HISS predicts that CaGa2As2O7 in R32 has a K0 of 73 GPa.